Computed values

1. ordered Hf0.5Zr0.5O2 (Pc, no. 7), Al_Hf center, polar orthorhombic phase, Hf and Zr in alternate (001) planes, charge +1, spin 1, about C1 symmetry, nucleus: Hf with 7 O at 2.02 to 2.23 Å, 3.73 Å from the atom with the most spin: DD-PBE0 on HSE06 geometries (remark: a lower, rearranged state exists) net spin on the atom (in its Voronoi cell) -0.017 electrons